First-principles data

CdHfO₃ [Pm-3m]
functional: r2SCAN meta-GGA
E_form: -2.6 eV/atom

TlGaAs2 [P4/mmm]
functional: DFT (PBE)
remark: doubtful: it includes the strain energy of another functional's geometry
E_form: 0.1 eV/atom

GaAlNP [P3m1]
functional: DFT (PBEsol)
E_form: -0.4 eV/atom

CdI₂, two-dimensional crystal
functional: MACE-MPA-0 (machine-learned potential)
E_form: -0.8 eV/atom